DFT results

| Compound | Space group | System | Method | Remark | Result |
|---|---|---|---|---|---|
| Ru₄₅Mo₃₀N₂₅ in amorphous form | - | melt-quenched, frozen ions | r2SCAN + Kubo-Greenwood on PBEsol geometries | this method missed its lab check on glasses; a learned potential made the glass | residual electrical resistivity 148 μΩ-cm |
| Ni₂Al₃ | P-3m1, #164 | randomly distributed substitutional N on Ni sites, 15% of Ni sites, equivalent to 6.0 per 100 total lattice sites, no thermal vibrations, isotropic average | PBEsol + Kubo-Greenwood | many defects may have changed form on relaxing | residual electrical resistivity 117 μΩ-cm; ρ_res/c (c = defect concentration) 20 μΩ cm per % of sites |
| copper dialuminide | I4/mcm, #140 | randomly distributed substitutional P on Al sites, 4% of Al sites, equivalent to 2.9 per 100 total lattice sites, no thermal vibrations, isotropic average | PBEsol + Kubo-Greenwood | - | residual electrical resistivity 10.8 μΩ-cm; ρ_res/c (c = defect concentration) 3.8 μΩ cm per % of sites |
| nickel monosilicide | Pnma, #62 | randomly distributed substitutional Al on Si sites, 6% of Si sites, equivalent to 3.1 per 100 total lattice sites, no thermal vibrations, isotropic average | r2SCAN + Kubo-Greenwood on PBEsol geometries | the extrapolation to zero broadening is over 20% unsure | residual electrical resistivity 6.7 μΩ-cm; ρ_res/c (c = defect concentration) 2.1 μΩ cm per % of sites |
| aluminium | Fm-3m, #225 | randomly distributed substitutional Ga on Al sites, defect-to-lattice-site ratio 25.0:100, frozen ions, orientationally averaged | PBEsol + Kubo-Greenwood | a cell changed shape, which a film might not allow | residual electrical resistivity 2.9 μΩ-cm; ρ_res/c (c = defect concentration) 0.12 μΩ cm per % of sites |
| ruthenium metal | P6₃/mmc, #194 | randomly distributed substitutional Ni on Ru sites, defect-to-lattice-site ratio 12.0:100, frozen ions, orientationally averaged | r2SCAN + Kubo-Greenwood on PBEsol geometries | - | residual electrical resistivity 28.4 μΩ-cm; ρ_res/c (c = defect concentration) 2.4 μΩ cm per % of sites |
| copper | Fm-3m, #225 | randomly distributed substitutional F on Cu sites, defect-to-lattice-site ratio 5.8:100, frozen ions, orientationally averaged | LDA + Kubo-Greenwood on PBEsol geometries | many defects may have changed form on relaxing | residual electrical resistivity 27.7 μΩ-cm; ρ_res/c (c = defect concentration) 4.8 μΩ cm per % of sites |
| Ru₄₅Si₃₀N₂₅ in amorphous form | - | melt-quenched, frozen ions | r2SCAN + Kubo-Greenwood on PBEsol geometries | this method missed its lab check on glasses; the true value may be far higher, owing to localization; its elements have begun to separate, so it may depend on the cell's size; quenched so fast that a real film may be bonded otherwise; not fully relaxed; a learned potential made the glass | residual electrical resistivity 322 μΩ-cm |
| Rh | Fm-3m | randomly placed Br atoms on Rh sites, 5.8 per 100 lattice sites, atoms at rest, averaged over directions | LDA + Kubo-Greenwood on PBEsol geometries | - | residual electrical resistivity 22.9 μΩ-cm; ρ_res/c (c = defect concentration) 4.0 μΩ cm per % of sites |